| Formula | Functional | Shortest O–Cu bond length between adsorbate and surface [Å] | Carbon–hydrogen bond length in the adsorbate [Å] | Internal C-C bond length of the adsorbate [Å] | Carbon–oxygen bond length in the adsorbate [Å] |
|---|---|---|---|---|---|
| CH₃CH₂O* on Cu(111) | rev-vdW-DF2 | 2.02 | 1.10 | 1.51 | 1.44 |